Simulation summary

Within WC, Sc4PdAu2Ga [R-3m] is found to have a DOS within ~0.4 eV of E$_F$ of 0.765 states/eV per atom.

Within mBEEF, Mg$_4$Ga$_2$N [I4$_1$/amd, no. 141] is found to have a DOS within ~0.4 eV of E$_F$ of 0.154 states/eV per atom.